C14 VBe2 was studied in PBE, where its ΔHf equals -0.22 eV/atom.
Within r2SCAN, Sr2CrReO6 in I4/m is found to have a ΔHf of -2.61 eV/atom.
Within r2SCAN, rhombohedral Rb3W2Br9 in R3m, rhombohedral is found to have a ΔHf of -1.20 eV/atom.
orthorhombic MgO3(O2) in Pmm2, orthorhombic was studied in r2SCAN, where its ΔHf equals -0.62 eV/atom.
orthorhombic BaVF4 in Cmc21, orthorhombic was studied in r2SCAN+U, where its ΔHf equals -3.61 eV/atom.
Within r2SCAN+U+rVV10, monoclinic Rb2FeCl5 in Cm, monoclinic is found to have a ΔHf of -1.67 eV/atom.
Within r2SCAN, TlAuS2 in C2/m is found to have a ΔHf of -0.21 eV/atom.
L10 MnAl was studied in PBE, where its ΔHf equals -0.24 eV/atom. Experimentally, MnAl (phase not stated) has a formation enthalpy of -43.4 kJ/mol.